DFT results

Q: What does r2SCAN+rVV10 give for a freestanding (001)-oriented tetragonal HfO₂ (P42/nmc) thin film with a thickness of 5 cation layers (Miller indices referred to a 3.6 × 3.6 × 5.2 Å cell, clean surface) (remark: not checked against measurements; it may have no barrier to the lower form; only metastable; the k-mesh can miss a band edge)?
A: The χ (bulk CBM, two-surface average) is 3.12 eV.